Simulation summary

According to rev-vdW-DF2, ScB7N8 (space group Cmm2) has a density ρ of 2.687 g/cc, an avg. NN distance rNN of 1.487 Å, a lattice parameter a of 5.333 Å, a lattice constant b of 11.85 Å, a c-axis lattice parameter of 4.550 Å and an average distance from the Sc site to its 3 nearest neighbors of 1.857 Å.

According to SevenNet-0 (machine-learned potential), K5NI2 (space group P4/mmm) has a ΔEf of -0.58 eV per atom.

According to optB88-vdW, TaTiS3Te (space group P3m1) has a volume of 21.6 Å^3/atom.

According to DFT-PBE, HfZrC2 (space group R3m) has a volume of 16.3 Å^3/atom.